1. MgMnIrPt in No. 216: PBEsol (remark: not the ground state) magnetization M 1.02 μB per atom
2. CrAl in Fd-3m, +3% biaxial strain in the (110) plane: WC magnetization M 0.00 μB per atom
3. MnGeO3 in No. 155: LDA (remark: not the ground state) magnetization M 1.00 μB per atom
4. Ba2GaFe3O8 in No. 143: r2SCAN (remark: not the ground state) magnetization M 1.07 μB per atom
5. CsRb2MnO4 in No. 82, cell parameters taken from CsRb2ReO4: mBJ magnetization M 0.25 μB per atom
6. CrTe3 in No. 11: rev-vdW-DF2 magnetization M 0.46 μB per atom
7. CaLaFe4Ge4 in No. 123: PBEsol magnetization M 0.19 μB per atom
8. CrVO4 in C2/m, on the lattice of NiVO4: HSE06 magnetization M 0.50 μB per atom
9. Ti3RuCoCu in No. 139, (001) plane strained biaxially by +1.5%: TASK magnetization M 0.03 μB per atom
10. YTiF6 in No. 225: r2SCAN-L magnetization M 0.12 μB per atom
11. CrGa3 in No. 139: HISS (remark: not the ground state) magnetization M 0.97 μB per atom
12. ordered VCl0.5I2.5 in No. 38: HSE06 magnetization M 0.50 μB per atom
13. AlMoCo10 in No. 148: r2SCAN magnetization M 1.24 μB per atom
14. NiV2MoO6 in No. 146: r2SCAN (remark: not the ground state) magnetization M 0.20 μB per atom
15. FeAu2In2 in P-3m1: LDA magnetization M 0.61 μB per atom
16. Mn5Fe2Ni7 in No. 123, +3.6% (001) biaxial strain, out-of-plane dimension fixed: HSE06 magnetization M 2.39 μB per atom
17. CrGeAl2 in No. 139, P = 15 GPa: PBEsol magnetization M 0.00 μB per atom
18. RuCoPbO6 in No. 149, -2.25% axial strain in the [0001] direction: r2SCAN magnetization M 0.14 μB per atom
19. MoCoCu2 in No. 123: PBEsol (remark: doubtful) magnetization M 0.14 μB per atom
20. CoRu5Sn6 in C2/m, +2.4% biaxial strain in the (001) plane: HSE06 magnetization M 0.44 μB per atom
21. BaMnCO3F2 in No. 176, ferromagnetic: r2SCAN magnetization M 0.62 μB per atom
22. ZrCo5NiGe6 in No. 35, (010) plane strained biaxially by +1%: v2-sregTM magnetization M 0.04 μB per atom
23. Rb3ErV2O8 in No. 164, cell parameters taken from K3ErV2O8: r2SCAN magnetization M 0.21 μB per atom
24. Co3CuAl4 in No. 156: v2-sregTM magnetization M 0.54 μB per atom